| Formula | Symmetry | Functional | Calculated energy band gap [eV] |
|---|---|---|---|
| Sr5Al10Si14O48 | P1 | HSE06 | 6.1 |
| LuNiP | P63/mmc | HSE06 | 0.0 |
| Mg2VO4 | I41/amd | HSE06 | 2.4 |
| Rb2Ni3PdF12 | R-3m | HSE06 | 1.9 |
| CaNi4Al8 | I4/mmm | r2SCAN | 0.0 |
| Sr(VO)2(AsO4)2 | P212121 | HSE06 | 2.9 |
| SnGe7Te8 | R3m | HSE06 | 0.6 |
| TlPbI2Br | Cmcm | HSE06 | 3.0 |
| YPt4B | P6/mmm | r2SCAN | 0.0 |
| Ca4CePa3N8 | R-3m | HSE06 | 0.0 |
| C14H13NO6Zn | P-1 | HSE06 | 4.0 |
| C17H18FeO | P1 | HSE06 | 3.4 |
| KBiCu2F8 | I422 | HSE06 | 4.8 |
| KIr2GeP | I4mm | HSE06 | 0.0 |
| Pb4As2S6ICl | Pmn21 | HSE06 | 2.5 |
| NiPdAuIn | Pmmm | r2SCAN | 0.0 |
| Ti4N3S | P63/mmc | r2SCAN | 0.0 |
| C12H18CuN4O4 | P21 | HSE06 | 3.4 |
| NbNiIn | F-43m | HSE06 | 0.1 |
| Li2B2O4(OH)4 | P21/c | HSE06 | 6.1 |
| Zr2ON2 | P1 | HSE06 | 2.8 |
| Eu2ThH8 | Immm | HSE06 | 0.9 |
| LiCrP2O7 | C2 | HSE06 | 5.1 |
| Sc8CTe3S3 | R-3m | HSE06 | 0.0 |